Simulation summary

Crystal  Space group  Theory  Volume [Å³/atom]
ZrPtSi2  R-3m  SG4  16.0